Calculated properties

Formula, Case, Theory, Remark, Result
scission by HF(aq) with CH3COOH(aq) of the Si–N bond in the Si(NH₂)₃-NHSiH₃ cluster model of SiN_x, "3 additional explicit water molecules, 1 M preassociated etchant, associative pathway", ωB97M-V/SMD//B3LYP-D4, "this method missed its lab check; probably overstates the barrier, as another protonated group would leave first; ωB97M-V's Si-N barriers are far below those from measured etch rates", Gibbs free energy barrier at 25 °C (largest rise from the reactants or any preceding minimum) 29.9 kJ/mol; common logarithm of the transition-state theory (TST) rate per bond per second with 1 molar pre-associated etchant at 25 °C 7.6
hydrolysis of the Si-H bond of Si(GeH₃)F₂-H (SiGe cluster model) in water, "+3 explicit H2O, pure H2O, associative", r2SCAN-D4/SMD//B3LYP-D4, this method missed its lab check, Gibbs free energy barrier at 25 °C (largest rise from the reactants or any preceding minimum) 41.2 kJ/mol; log10 of the Eyring rate constant per bond (s⁻¹) in pure water at 25 °C 5.6
Si–Si bond scission by HF₂⁻ in water for the silicon model cluster Si(OH)₃–SiH₃, "associative pathway, 6 additional explicit waters, etchant concentration 1 mol/L", ωB97M-V/C-PCM//B3LYP-D4, this method missed its lab check, Gibbs free energy barrier at 25 °C (largest rise from the reactants or any preceding minimum) 65.2 kJ/mol; per-bond log10 TST rate (rate in s⁻¹) for 1 M etchant at T = 25 °C 1.4
"reaction Si(OH)₃-SiH₃ + H2O (Si-Si cleavage, aqueous, Si cluster model)", "1 further explicit water, in pure water, associative path", r2SCAN-D4/SMD//B3LYP-D4, this method missed its lab check, Gibbs free energy barrier at 25 °C (largest rise from the reactants or any preceding minimum) 107.4 kJ/mol; log10 of the Eyring rate constant per bond (s⁻¹) in pure water at 25 °C -6.0
the aqueous cleavage of the Si-Si bond of SiH2(SiH3)-SiH3 (a cluster model of silicon) by HF with HCl, "3 further explicit waters, etchant at 1 mol/L, its parts already together, direct path with no adduct", ωB97M-V/C-PCM//B3LYP-D4, this method missed its lab check, Gibbs free energy barrier at 25 °C (largest rise from the reactants or any preceding minimum) 145.7 kJ/mol; common logarithm of the transition-state theory (TST) rate per bond per second with 1 molar pre-associated etchant at 25 °C -12.7
"breaking of the Ge-O bond in a cluster model of GeO₂, Ge(OH)₂F-OGe(OH)₃, by HF with H₃O⁺ participation in the aqueous phase", "3 additional explicit water molecules, 1 M preassociated etchant, associative pathway", PBE0-D3(BJ)/SMD//B3LYP-D4, this method missed its lab check, Gibbs free energy barrier at 25 °C (largest rise from the reactants or any preceding minimum) 26.6 kJ/mol; common logarithm of the transition-state theory (TST) rate per bond per second with 1 molar pre-associated etchant at 25 °C 8.1
F⁻ attack on a Si(OSiH₃)₃-OH cluster representing SiO₂ with Si–O bond rupture in aqueous medium, "associative pathway, 3 additional explicit waters, etchant concentration 1 mol/L", ωB97M-V/SMD//B3LYP-D4, this method missed its lab check, Gibbs free energy barrier at 25 °C (largest rise from the reactants or any preceding minimum) 90.3 kJ/mol; per-bond log10 TST rate (rate in s⁻¹) for 1 M etchant at T = 25 °C -3.0; log10 of the dilute-limit bimolecular TST rate constant per bond in M⁻¹ s⁻¹ at 25 °C -3.0
cleavage of the Zr–O bond by aqueous OH⁻ in the ZrF₃-OZr(OH)₃ cluster model of ZrO₂, "microsolvated by 3 additional H2O, c(etchant) = 1 mol/L, bond hydrolysis", ωB97M-V/C-PCM//B3LYP-D4, "this method missed its lab check; the metal has fewer neighbors than in many solids, so may react far more easily than its film; the metal may hold too few waters; ωB97M-V's barriers on metals are below measured ones; forms with a further bridge, which can be much lower, were left out", Gibbs free energy barrier at 25 °C (largest rise from the reactants or any preceding minimum) 72.1 kJ/mol; per-bond log10 TST rate (rate in s⁻¹) for 1 M etchant at T = 25 °C 0.2
H₃PO₄-mediated Al–N bond scission in aqueous [Al(OH)₃–NH₂]⁻ (cluster model for AlN in alkaline media), "3 extra explicit H2O, [etchant] = 1 M, incoming ligand coordinates to the metal first", r2SCAN-D4/SMD//B3LYP-D4, "this method missed its lab check; the metal has fewer neighbors than in many solids, so may react far more easily than its film; the metal may hold too few waters; ωB97M-V's barriers on metals are below measured ones", Gibbs free energy barrier at 25 °C (largest rise from the reactants or any preceding minimum) 24.0 kJ/mol; per-bond log10 TST rate (rate in s⁻¹) for 1 M etchant at T = 25 °C 8.6
hydrolytic ring opening of the silicon nitride model cluster Si(NH₂)₂NH(SiH₂NH)₂ at the Si–N bond of Si(NH₂)₂-NH with H₃PO₄ assistance in aqueous solution, "3 added explicit waters, c(etchant) = 1 mol/L, associative path instead of the lowest path located", PBE0-D3(BJ)/SMD//B3LYP-D4, this method missed its lab check; ωB97M-V's Si-N barriers are far below those from measured etch rates, Gibbs free energy barrier at 25 °C (largest rise from the reactants or any preceding minimum) 67.0 kJ/mol
aqueous cleavage of the Si-Cl bond of Si(OSiH3)(OH)2-Cl (a cluster model of SiO2 with leftover Cl) by HF, "associative pathway, 3 additional explicit waters, etchant concentration 1 mol/L", PBE0-D3(BJ)/SMD//B3LYP-D4, this method missed its lab check, Gibbs free energy barrier at 25 °C (largest rise from the reactants or any preceding minimum) 45.7 kJ/mol; per-bond log10 TST rate (rate in s⁻¹) for 1 M etchant at T = 25 °C 4.8
aqueous oxidation of the Si-C bond of Si(OH)3-CH2SiH3 (a cluster model of SiC or SiCO) by H2O2, "explicit solvation by 3 extra waters, 1 molar etchant, oxidation in more than one elementary step", LC-ωPBE-D3(BJ)/SMD//B3LYP-D4, this method missed its lab check, Gibbs free energy barrier at 25 °C (largest rise from the reactants or any preceding minimum) 184.9 kJ/mol; per-bond log10 TST rate (rate in s⁻¹) for 1 M etchant at T = 25 °C -19.6